Simulation summary

Within HSE06 on r2SCAN+rVV10 geometries, a free-standing (011) film of 8 cation layers cut from polar orthorhombic (Pca21) ZrO2 (polar axis c, at +1.5% biaxial strain, with 1 × (OH⁻ added on the positive face and H⁺ added on the negative face) per 39 Å² cell) (remark: this method missed its lab check; sensitive to the arrangement of H; the k-mesh can miss a band edge) is found to have a bulk-referenced IP on the positive side of the polarization of 8.15 eV and a bulk-referenced ionization potential of the negatively polarized surface of 6.57 eV.
a T-phase (P42/nmc) Hf0.5Zr0.5O2 (001) film with 6 layers of metal ions and vacuum on both sides (indexed on a 3.6 × 3.6 × 5.2 Å cell, Hf and Zr in alternate planes, at +3% biaxial strain, bare, held to its symmetry) was studied in r2SCAN+rVV10 (remark: not checked against measurements; keeps its phase only while its symmetry is held; the k-mesh can miss a band edge), where its average ionization potential of the two surfaces equals 7.21 eV, its EA (average of both surfaces) equals 3.40 eV and its computed electronic band gap (counting any surface states) equals 3.81 eV.